Simulation summary

With AM05, we obtain for normal spinel Mg2SnO4 in Fd-3m a calculated band gap of 1.8 eV.
With hybrid DFT (HSE06), we obtain for Ge$_{3}$Si$_{3}$N$_{8}$ in #174 (+1.2% (0001) biaxial strain) a calculated band gap of 4.5 eV.
Calculations on SnGeSi$_{3}$ in #160 (+2% (0001) biaxial strain) with DFT (PBEsol) yield a calculated band gap of 0.0 eV.
Calculations on AuCd$_{3}$ in #221 with LAK yield a calculated band gap of 0.0 eV.
Calculations on monoclinic HfO2 in P21/c with PBE0@PBE yield a calculated band gap of 6.6 eV. Measurements on it find a band gap of 6.0 eV (monoclinic, approximate).
With PBE0@PBE, we obtain for Ga$_{4}$Al$_{2}$PAs$_{5}$ in #8 a calculated band gap of 2.4 eV.
With DFT (PBEsol), we obtain for ScInN2 in Pmmn a calculated band gap of 1.6 eV.
With PBE0, we obtain for antifluorite Mg$_{2}$Ge in #225 a calculated band gap of 1.2 eV. When Mg2Ge (Fm-3m) is measured, the band gap is 0.54 eV (antifluorite, 298 K, indirect).